Q: What does optB88-vdW//r2SCAN+rVV10 give for the reaction O-H* + TiCl4 → O-TiCl3* + HCl at a full inhibitor layer of bis(dimethylamino)dimethylsilane (bound by SiMe2(NMe2)2 + H* → SiC4H12N* + C2H7N; 2.1 per nm²), less one molecule per cell, on amorphous SiO$_{2}$ surface with an OH density of 4.1 nm⁻² (in-plane cell area 1.45 nm²) (remark: not checked against measurements; a higher saddle may lie on the way; an unconfirmed saddle; one patch of a glass that a learned potential made; the reference layer relaxed to a lower form; the slab has a lower form)?
A: The TS energy relative to separated reactants is -0.03 eV and the transition-state energy relative to the adsorbed state is 0.48 eV.

Task: estimate the r2SCAN+SOC result for ThCr2Si2-type SrPd$_{2}$Sb$_{2}$ (r2SCAN-relaxed structure).
Answer: ballistic conductance per unit area across the (001) plane 0.555 ×10¹⁵ S/m², ballistic conductance per unit area across the (100) plane 0.437 ×10¹⁵ S/m², ballistic conductance per unit area across the (110) plane 0.429 ×10¹⁵ S/m², ballistic conductance per unit area across the (101) plane 0.459 ×10¹⁵ S/m² and ballistic conductance per unit area across the (111) plane 0.443 ×10¹⁵ S/m²

Q: What does optB88-vdW//r2SCAN+rVV10 give for the reaction C6H6N* + NH3 → aniline + NH2* at a full inhibitor layer of aniline (bound by aniline → C6H6N* + ½ H2; 5.4 per nm²) on bare Cu(111) surface (in-plane cell area 1.48 nm²) (remark: r2SCAN+rVV10 missed its lab check on layers' densities and losses; the reference surface relaxed to a lower form)?
A: The transition-state energy relative to the adsorbed state is 0.76 eV, the TS energy relative to separated reactants is 0.67 eV, the adsorbed-product state energy with respect to the isolated reactants is -0.31 eV, the overall reaction energy, separated reactants to separated products is 0.44 eV and the by-product desorption energy is 0.75 eV.

Q: What does r2SCAN-D4/SMD//B3LYP-D4 give for aqueous-phase HF attack on a GeH(GeH$_{3}$)$_{2}$–H cluster representing germanium with cleavage of the Ge–H bond (6 more waters included explicitly, 1 mol dm⁻³ etchant, proceeds directly with no adduct) (remark: this method missed its lab check)?
A: The ΔG$_{RC}$ relative to isolated reactants (T = 25 °C) is 29.3 kJ/mol, the free energy barrier measured from the isolated reactants at 25 °C for forming Ge–F and breaking Ge–H with H transfer is 122.9 kJ/mol and the relative Gibbs energy of the post-reaction complex (25 °C, separated reactants as zero) is 28.0 kJ/mol.

Q: What does ωB97M-V//ωB97X-D3(BJ) give for the gas-phase dissociation CHF2Cl⁻ (in loosely held pieces) → CHFCl + F⁻ (remark: not checked against measurements)?
A: The dissociation energy D_0 is 2.18 eV.

Q: What does PBEsol (partly with r2SCAN force constants) + T-matrix and Boltzmann transport give for Br on Ge's site in diamond-cubic Ge (space group Fd-3m) (charge +1, no free-carrier scattering, 1e20 defects/cm³) (remark: the same calculation in r2SCAN missed its lab check on dopants that give free carriers; rough, as its electronic state depends on the k-points; the host's gap nearly or wholly closes in this functional)?
A: The average defect scattering rate of 0.5 THz phonons from mass contrast alone is 0.00014 ns⁻¹, the average defect scattering rate of 1 THz phonons from mass contrast alone is 0.0028 ns⁻¹, the average defect scattering rate of 1.5 THz phonons from mass contrast alone is 0.027 ns⁻¹, the average defect scattering rate of 2 THz phonons from mass contrast alone is 0.23 ns⁻¹, the average defect scattering rate of 3 THz phonons from mass contrast alone is 0.32 ns⁻¹ and the average defect scattering rate of 4 THz phonons from mass contrast alone is 0.085 ns⁻¹.

Q: What does r2SCAN-D4//PBE0-D3(BJ) give for gaseous MoOF?
A: The energy of the broken-symmetry doublet relative to the quartet is 46.4 kJ/mol.

Task: estimate the HSE06 at r2SCAN's lattice result for the Ge$_{La}$–N$_{O}$ center in hexagonal La$_{2}$O$_{3}$ (charge +2, at a 4-fold site of O, C1 symmetry, local vibrational mode: the 3rd highest of 3 found about its light atoms) (remark: its lab check passed, but had no case like this; further local modes may be missing).
Answer: wave number within the harmonic approximation 656 1/cm

Q: What does ωB97M-V/SMD//B3LYP-D4 give for the third intermediate in the aqueous cleavage of the Si-N bond of Si(NH2)3-NH2 (a cluster model of silicon nitride) by HO2⁻ (keeping its O-O bond) (3 further explicit waters, etchant at 1 mol/L, associative path; at this point: adduct)?
A: The Si(central)–N(leaving) Wiberg index is 0.34, the IAO-derived charge of the silicon center is 1.71 e, the charge of the departing N atom in the intrinsic atomic orbital basis is -0.77 e and the new-bond Si–O Wiberg index is 0.58.

Q: What does rev-vdW-DF2 give for adsorbed I atom on I-precovered Ru(0001), precoverage 5.9 × 10¹⁴ cm⁻² (slab cell with a surface area of 1.02 nm²) (remark: this method missed its lab check on clean surfaces)?
A: The E$_{ads}$ (negative if bound) is -2.63 eV and the adsorption energy relative to that on the clean surface (positive = destabilized) is 1.07 eV.

Q: What does rev-vdW-DF2 give for the band of the bend of OH bonded to two Al (the 3rd highest in wavenumber of 3 such; one mode per cell) at the reacting site before the step O-H* + SiCl4 → O-SiCl3* + HCl on hydroxylated α-Al2O3(0001), with 15.3 bridging OH per nm² (1.4 nm² cell) (remark: not checked against measurements; less sure, as it couples to atoms that were held)?
A: The IR intensity per cell with the field normal to the surface is 5.9 km/mol.

Task: estimate the r2SCAN+rVV10//rev-vdW-DF2 result for the reaction Ru(acac)2(CO)2(g) + 6 Al(CH3CH(CH2)CH3)3(g) → RuAl6(s) + 2 CH3CCC(CH3)O(g) + 7 CH3CH(CH3)CH3(g) + 11 CH3C(CH2)CH3(g) + 2 CO(g) + H2(g) + 2 H2O(g) (acac: acetylacetonate) (remark: this method missed its lab check, putting depositions too far uphill).
Answer: E$_{elec}$(products) − E$_{elec}$(reactants) 7.34 eV, Gibbs reaction energy at 200 °C, all gases at 1 bar each -7.26 eV, Gibbs reaction energy at 300 °C, all gases at 1 bar each -10.07 eV and Gibbs reaction energy at 400 °C, all gases at 1 bar each -12.84 eV

Q: What does r2SCAN+rVV10 give for Al-doped tetragonal (P42/nmc) Hf$_{0.5}$Zr$_{0.5}$O$_{2}$ with Al on 6.25% of cation sites and compensating vacancies on 1.56% of O sites (in-plane cell vectors of the polar phase's (111) plane scaled by +2% biaxial strain, own orientation of lowest energy, one special quasi-random Hf$_{15}$Zr$_{15}$Al$_{2}$O$_{63}$ cell) (remark: the tetragonal cell is distorted, and is tetragonal only on average)?
A: The Al effective coordination number is 4.3, the average length of bonds to Al is 1.845 angstrom, the Hf effective coordination number is 6.0, the average length of bonds to Hf is 2.101 angstrom, the Zr effective coordination number is 6.7 and the average length of bonds to Zr is 2.157 angstrom.

Task: estimate the optB88-vdW//rev-vdW-DF2 result for CN adsorbed on Rh(211) (remark: the same calculation in rev-vdW-DF2 missed its lab check).
Answer: reaction energy to form it from the gases CH$_{4}$, NH$_{3}$ and H$_{2}$ 1.23 eV

Q: What does RPBE give for a Cu monomer at a close-packed step on Al(100) (remark: the same calculation in r2SCAN+rVV10 missed its lab check on metal adatoms)?
A: The adsorption energy at the base of the step, with respect to an isolated atom (negative means binding) is -3.161 eV.

Q: What does transition-state theory on r2SCAN+rVV10 give for the reaction H2(g) + Cl* → H* + HCl(g) (exchange with a surface group; the two bonds swap partners) at a surface Ge atom next to Si on Cl-terminated Si(001)-(2×1) (in-plane supercell area 2.36 nm²) (remark: not checked against measurements; other bonds change too)?
A: The common logarithm of the barrier-crossing frequency per free site, in s⁻¹, from the gas at 1 Torr and 400 °C is -9.1, the common logarithm of the barrier-crossing frequency per free site, in s⁻¹, from the gas at 1 Torr and 600 °C is -6.1, the common logarithm of the barrier-crossing frequency per free site, in s⁻¹, from the gas at 1 Torr and 800 °C is -4.2 and the common logarithm of the barrier-crossing frequency per free site, in s⁻¹, from the gas at 1 Torr and 1000 °C is -2.9.